compound  method  remark  dens. [g/cm3]  Young modulus [GPa]  mean coordination  avg. bond length [angstrom]  formation energy E_f [eV/atom]
Se60Ge30P10 glass  r²SCAN+rVV10  a learned potential made the glass  4.089  19.0  2.70  2.370  -0.149